## Al(CH3CH(CH2)CH3)2I adsorbed on Al/Cu-terminated η2-CuAl(001) (axes b < c < a)
rev-vdW-DF2 results
ΔZPE of adsorption: -0.01 eV
net Bader charge of the adsorbate: -0.41 e
work function change upon adsorption at one adsorbate per 1.48 nm²: -0.16 eV
highest harmonic wavenumber of the adsorbate: 2997 cm⁻¹